{"formula": "CuCr4VS8", "sg": "F-43m", "xc": "DFT-r2SCAN", "formation energy [eV per atom]": -1.01}
{"formula": "SnS₂", "sg": "No. 137", "experiment": "SnS2 (CdI2 type, P-3m1): smallest direct gap = 2.88 eV (single crystal, forbidden direct transitions, optical absorption)", "xc": "DFT-HSE06", "computed least direct gap [eV]": 2.05}
{"formula": "InGa3N4", "sg": "I-42m", "xc": "DFT-r2SCAN", "magnetic moment [μB per atom]": 0.00}
{"formula": "ZrCo₂Ag", "sg": "No. 129", "xc": "DFT-r2SCAN", "remark": "the magnetic order is undecided", "magnetic moment [μB per atom]": 0.00}